| Crystal | Space group | Theory | Bulk modulus [GPa] |
|---|---|---|---|
| RbC4N5 | No. 14 | DFT (r2SCAN) | 13 |
| C24H30B2N2O2 | P-1 | r2SCAN+rVV10 | 12 |
| 6H-perovskite Ba3BiIr2O9 | - | DFT (r2SCAN) | 123 |
| Na3VO4·3H2O | No. 146 | DFT (r2SCAN) | 47 |